Calculations on SrPbF6 in P312 with PET-MAD-S 1.6 (machine-learned potential) yield a bulk modulus of 21 GPa.

With DFT (PBEsol), we obtain for ScSbSe3 in P21/m a bulk modulus of 28 GPa.